{"compound": "Ba5Sb2O2", "space_group": "Cc, No. 9", "method": "r²SCAN", "net magnetization [Bohr magnetons per atom]": 0.00}